DFT results

V_O defect in amorphous InGaZnO4 with a low density of 4.75 g/cm³ | HSE06 + transition-state theory with r2SCAN prefactors (remark: a learned potential made the glass; not checked against measurements) | σEa of the defect diffusion coefficient over samples, charge +2, 100 to 400 °C: 0.13 eV
amorphous gallium zinc oxide (1:1 Ga:Zn) with one O replaced by Cl, charge -1, as a chloride ion, with two electrons trapped near it, with Cl bonded to Zn at 2.21 Å, Zn at 2.64 Å | r²SCAN (remark: a learned potential made the glass; the ion has left its site, so it's more like an interstitial near a neutral vacancy) | largest harmonic vibrational wavenumber with only the defect atoms free to move: 288 cm-1 | Bader effective charge of that Cl: -0.67 e
β-gallium oxide, Ni dopant on a Ga site (NiGa), gallium site having 6 oxygen neighbours, mean distance 2.00 Å, excess of spin-up over spin-down worth 1 μB at charge 0 and 2 μB at charge -1 | r2SCAN + one-dimensional multiphonon theory with HSE06 coupling (remark: depends on where the coupling is taken; such values missed their lab check badly, and real capture can be far faster) | direct MPE electron capture cross section at room temperature (initial charge 0): 3.2e-17 cm²
C2H2 on the Ru(0001) surface covered by one monolayer of H occupying fcc threefold hollows, undissociated, 0.99 molecules/nm² | r2SCAN+rVV10 (remark: at best metastable, as a reacted form is lower in r2SCAN+rVV10; a bond of the surface opens) | deformation energy of the substrate: 1.89 eV | adsorbate distortion energy: 3.08 eV | adsorbate-slab interaction energy, excluding deformation energies: -6.55 eV | non-local dispersion part of the adsorption energy: -0.27 eV | change in zero-point energy upon adsorption: 0.14 eV | maximum harmonic frequency of the adsorbate: 3113 cm-1